| formula | symmetry | method | computed excess of the least direct gap over the band gap in GLLB-SC [eV] |
|---|---|---|---|
| ZnGeN2 | I-42d | GLLB-SC | 0.00 |
| MgAs₂O₆ | No. 162 | GLLB-SC | 0.10 |
| Co3Ga3O8 | R-3m | GLLB-SC | 0.00 |
| Y2CF2 | P-3m1 | GLLB-SC | 0.14 |